First-principles data

MnPtS4 (P-1, No. 2) was studied in r2SCAN+rVV10, where its bulk modulus equals 41 GPa.
RuSn2 (I4/mcm, No. 140) (+1% biaxial strain in the (110) plane) was studied in DFT (PBEsol), where its density of states within about 0.2 eV of the Fermi level equals 0.649 states/eV per atom, its energy relative to the unstrained cell equals 2.943 meV/atom and its mean in-plane stress, positive in tension equals 2.387 GPa.